[r2SCAN+D3(BJ)] BaLa2Nb2O9 (I4/mmm): energy of formation = -3.43 eV per atom
[HSE06+D3] C4H5NO3 (P212121), at a pressure of 4 GPa: calculated smallest direct gap = 5.675 eV
[r2SCAN+D3(BJ)] Hf5S6Te4 (P3m1), +2.25% biaxial strain parallel to (0001): lattice constant a = 3.834 Å, lattice constant c = 30.98 Å, density = 6.717 g/cm³, mean distance to the nearest neighbour = 2.645 Å, shortest distance from Hf to its first shell of neighbours = 2.546 Å, longest distance from Hf to its first shell of neighbours = 2.584 Å
[LDA] C5RuSe5 (C2/c), at a pressure of 4 GPa: calculated smallest direct gap = 0.920 eV
[PBEsol] AgHgSI (Pmma), +2.4% biaxial strain in the (001) plane, other dimensions held (remark: doubtful: it relaxed to a cell whose proportions differ from the given one's by over 8%): mean electron mass = 0.27 electron masses
[PET-MAD-S 1.6+D3(BJ) (machine-learned potential)] BaScLiTe3 (P21/m) (remark: without LO-TO splitting): top optical phonon = 365 cm⁻¹
[r2SCAN] 4H-germanium (P63/mmc), [0001] axis strained by +3%, remaining dimensions unchanged: mean distance to the nearest neighbour = 2.470 Å, shortest distance from Ge to its first shell of neighbours = 2.470 Å, longest distance from Ge to its first shell of neighbours = 2.527 Å
[PBEsol] KAgMnCl6 (P312): bulk modulus = 16 GPa
[PBEsol] EuAgAl3 (I4mm): volume = 20.3 Å³ per atom
[optPBE-vdW] CaAl2Sb (P4/mmm), at the lattice parameters of CaIn2Sb (remark: doubtful): mean Fermi velocity = 6.673 10⁵ m/s
[r2SCAN-L] ZrScGa4 (P6/mmm): calculated band gap = 0.00 eV
[HSE06] ScAg5As (P4/mmm) (remark: without LO-TO splitting): top optical phonon = 201 cm⁻¹
[vdW-DF2] Nb6AgHg3 (Amm2): density of states within about 0.2 eV of the Fermi level = 0.614 states/eV per atom
[r2SCAN] CuIn3As2Se2 (P-4m2): volume = 26.6 Å³ per atom
[PBEsol] MgSbF5 (Immm) (remark: doubtful): mean distance to the nearest neighbour = 1.995 Å
[r2SCAN] MgZnHg4Te6 (Cm): energy of formation = -0.39 eV per atom